Calculated properties

compound; symmetry; case; functional; minimum O–Al interatomic distance in charge state -1 [Å]; O displacement from the ideal lattice site, charge state -1 [Å]
ordered Ga0.875Al0.125As; F-43m; O atom occupying an As lattice site, ordered alloy, 16e site, first shell of 1 Al and 3 Ga atoms, mean neighbour distance 2.45 Å; DFT-r2SCAN; 1.78; 0.83